First-principles data

With r2SCAN, we obtain for calcium hydride in Fm-3m (relaxed from the Pbcn phase) a theoretical density of 1.755 g cm⁻³, an average nearest-neighbor distance of 2.347 Å, a unit-cell edge length a of 5.421 Å and a shortest Ca–X distance (X any atom) of 2.347 Å. In experiments on CaH2 (Pnma), the density is 1.9 g/cm³ (298 K).
Calculations on ordered Ba0.5Ca0.5Se0.5Te0.5 in P2_1/m (Pm ordering, 50% unlike pairs) with HSE06 yield a volume of 34 Å³/atom.
Calculations on C30H36Br2N2O4 in P-1 (at 0.5 GPa) with optB88-vdW (remark: doubtful) yield a hole effective mass (harmonic mean over directions) of 3.190 m_0.
With PBEsol, we obtain for Cd2ZnTe3 in Immm a D(E) averaged from about 0.2 eV below to about 0.2 eV above E_F of 0.487 states/eV per atom.
With WC, we obtain for aluminum phosphide in P6_3/mmc a formation energy from the elements of -0.3 eV/atom. When AlP (F-43m) is measured, the formation enthalpy is -166.5 kJ/mol (single crystal, 298 K).
Calculations on CoNi2Ga in P4/mmm (-3% biaxial strain in the (001) plane, other dimensions held) with PBEsol yield a lowest ω_opt(Γ) (< 0 if imaginary) of 182.7 cm⁻¹.
With r2SCAN, we obtain for BaPtTeS6 in P-31c a theoretical density of 4.536 g cm⁻³, an average nearest-neighbor distance of 2.471 Å, a unit-cell edge length a of 6.292 Å and a lattice constant c of 13.93 Å.
Calculations on TiNb4C4 in I4/m (+1% uniaxial strain along [110]) with r2SCAN yield a lattice constant c of 4.474 Å, a theoretical density of 6.986 g cm⁻³, an average nearest-neighbor distance of 2.097 Å, a minimum distance from C to its nearest neighbors of 2.082 Å, a longest C–X distance (X = first-shell neighbor) of 2.345 Å and an average transverse strain of -0.190 %.